DFT results

Task: estimate the PET-MAD-S 1.6 (machine-learned potential) result for monoclinic ordered Cd$_{0.75}$Hg$_{0.25}$Se (Pm, No. 6) (-2.4% equibiaxial strain in (100)).
Answer: mean atomic volume 28.3 A^3/atom

Task: estimate the DFT (PBEsol) result for orthorhombic Ni$_2$Pt$_3$CoSi$_3$ (Imm2, No. 44) (uniaxially strained by +1.5% along [001]).
Answer: mean atomic volume 13.2 A^3/atom

Task: estimate the rVV10 result for triclinic C$_{12}$H$_{10}$CuN$_{12}$ (P-1, No. 2).
Answer: total magnetic moment per atom 0.03 μB/atom

Q: What does DFT (r2SCAN) give for tetragonal ordered Sr$_{0.5}$Ca$_{0.5}$InAlTe$_4$ (P422, No. 89)?
A: The harmonic mean of the directional hole effective masses is 0.566 m₀, the Hill-averaged shear modulus G$_H$ is 14.43 GPa, the isotropic Young's modulus in the Voigt–Reuss–Hill (VRH) scheme is 36.43 GPa, the C$_{11}$ is 37.24 GPa and the C$_{12}$ is 20.40 GPa.